Computed values

tetragonal RuNiSi<sub>4</sub> (space group P4/mmm) by r2SCAN meta-GGA (remark: doubtful: it includes the strain energy of another functional's geometry) → alloy formation enthalpy from the Fm-3m parent compounds NiSi<sub>2</sub> and RuSi<sub>2</sub> -62.92 meV/atom
Ni3RuSi8 (space group Pm-3m) by GGA-PBEsol (remark: doubtful: it includes the strain energy of another functional's geometry) → alloy formation enthalpy from the Fm-3m parent compounds NiSi<sub>2</sub> and RuSi<sub>2</sub> -53.81 meV/atom